Formula	Case	Method	Ta IAO atomic charge [e]	Intrinsic atomic orbital charge on the ethylene glycol ligand [e]	IAO charge per coordinated OH group (avg.) [e]	Charge of the most positive hydrogen atom in the intrinsic atomic orbital basis [e]
[Ta(C2H4O2)(OH)4]⁻ dissolved in water	distorted octahedral, singlet, ligand bound by 2 alcohol O; ligand, in any protonation state: ethylene glycol	ωB97M-V/SMD//B3LYP-D4 with no outer waters	1.95	-0.96	-0.50	0.398